Q: What does HSE06 hybrid DFT give for CdSnGeZnO4 in Pm?
A: The frequency of the highest optical mode at Γ in the computed cell is 625.4 cm^-1.